Computed values

compound; space group; system; theory; result
Hf2LaKO6; Amm2; -; PBEsol; mh* (harmonic average over directions) 1.354 m_0
Ti2SiGe; Pmmm; biaxially strained by +2.4% in the (100) plane; PBEsol; "DOS within ~0.2 eV of EF 0.633 states/eV per atom; E(ε) − E(0) 10.34 meV per atom; direction-averaged in-plane stress σip (positive for tension) 4.294 GPa"
AlBN2; Amm2; at 6 GPa; PBE+D3(BJ); "lattice parameter a 5.623 Å; cell length b 2.752 Å; unit-cell edge length c 14.93 Å; ρ 2.839 g cm⁻³; average nearest-neighbor distance 1.551 Å; minimum distance from B to its nearest neighbors 1.373 Å"
AlMo6Ti; Pm-3; +3% strain applied along the [111] axis; PBE+D2; DOS within ~0.2 eV of EF 0.717 states/eV per atom
Zr2GeSn; P3m1; -; PBEsol; DOS within ~0.2 eV of EF 0.750 states/eV per atom
WTeMo2O12; I4mm; +2% biaxial strain in the (001) plane; SevenNet-l3i5 (machine-learned potential); "E(ε) − E(0) 16.86 meV per atom; direction-averaged in-plane stress σip (positive for tension) 9.036 GPa"
rhombohedral AlBiO3; R3c; -; r²SCAN; electron band mass 0.38 m_0
Ni3Co2Si10; I4/mmm; -; LDA; DOS within ~0.4 eV of EF 0.179 states/eV per atom